orthorhombic Pt2TbGe (Pnma, no. 62) by DFT-PBE (remark: 4f moments left out) -> net magnetization 0.0 μB/atom
Eu2InC (Cmcm) by DFT (r2SCAN) -> net magnetization 0.0 μB/atom
ThSnTe (I4/mmm) by DFT-PBE -> net magnetization 0.0 μB/atom
orthorhombic NiCo5Ce3 (Imma, no. 74) by DFT-PBE -> net magnetization 0.0 μB/atom
double perovskite WFeBa2O6 (Fm-3m, no. 225) by r2SCAN+U -> net magnetization 0.0 μB/atom
monoclinic SnPdS2 (C2/c, no. 15) by r2SCAN+rVV10 -> net magnetization 0.0 μB/atom
tetragonal FeK3O5 (I4/mcm, no. 140) by DFT (r2SCAN) -> net magnetization 0.1 μB/atom
tetragonal Co8Si (I4/mmm, no. 139) by DFT (r2SCAN) -> net magnetization 1.5 μB/atom
tetragonal Ge (germanium) (P43212, no. 96) by DFT-PBE -> net magnetization 0.0 μB/atom
trigonal Mn2NaF6 (P-31c, no. 163) by DFT-PBE -> net magnetization 1.0 μB/atom
KAl(OH)4 (I41/a) by DFT (r2SCAN) -> net magnetization 0.0 μB/atom
aragonite-type lead(II) carbonate by r2SCAN+rVV10 -> net magnetization 0.0 μB/atom
rhombohedral NiHgRb2Cl6 (R-3m, no. 166) by r2SCAN+rVV10 -> net magnetization 0.0 μB/atom
tetragonal Nb3La5N10 (P4mm, no. 99) by DFT (r2SCAN) -> net magnetization 0.0 μB/atom
orthorhombic Cu4Ho3Ge4 (Immm, no. 71) by DFT (r2SCAN) (remark: 4f moments left out) -> net magnetization 0.0 μB/atom
monoclinic Hg2LiCsBr6 (C2/m, no. 12) by r2SCAN+rVV10 -> net magnetization 0.0 μB/atom
tetragonal AlNaTe2 (I-42d, no. 122) by hybrid DFT (HSE06) -> net magnetization 0.0 μB/atom
cubic AsH3 (arsane) (P213, no. 198) by r2SCAN+D4 -> net magnetization 0.0 μB/atom
monoclinic NbTaCl2F6 (C2, no. 5) by r2SCAN+rVV10 -> net magnetization 0.0 μB/atom
orthorhombic NiCo2O4 (nickel cobalt oxide) (Imma, no. 74) by hybrid DFT (HSE06) -> net magnetization 0.3 μB/atom [experiment: NiCo2O4 (spinel, Fd-3m): saturation moment per atom = 0.214 μB (0 K)]
monoclinic KHTeOF4 (P21, no. 4) by r2SCAN+rVV10 -> net magnetization 0.0 μB/atom
trigonal TiSb2O6 (P3, no. 143) by r2SCAN+D4 -> net magnetization 0.0 μB/atom
tetragonal Ga3Be4Mn9 (P4/mmm, no. 123) by DFT (r2SCAN) -> net magnetization 1.2 μB/atom
AlSbO3 (C2/m) by DFT-PBE -> net magnetization 0.0 μB/atom